Computed values

* Ga2CuSr8 in C2/m: r²SCAN stiffness coefficient c11 23.7 GPa, stiffness coefficient c12 13.0 GPa, stiffness coefficient c13 11.8 GPa, stiffness coefficient c22 37.0 GPa, stiffness coefficient c23 13.8 GPa, stiffness coefficient c33 31.4 GPa
* Pd3Ti2Sb in C2/m: r²SCAN average atomic basin volume of titanium from Bader analysis 10.7 Å³, average atomic basin volume of palladium from Bader analysis 18.7 Å³, average atomic basin volume of antimony from Bader analysis 20.7 Å³
* Sc3PdAg3O8 in C2/m: r2SCAN shifted to the HSE06 gap long-wavelength refractive index 2.28, ion-clamped dielectric constant 5.18, n(589 nm) 2.44, Δn (long-wavelength limit) 0.122, Δn at 589 nm 0.182, direct absorption onset at α = 1 μm⁻¹ 2.40 eV
* beta-CuI in P63mc: HSE calculated electronic band gap 2.8 eV; vs measured: CuI (γ, cubic, F-43m): band gap 3.12 eV (direct, at low temperature)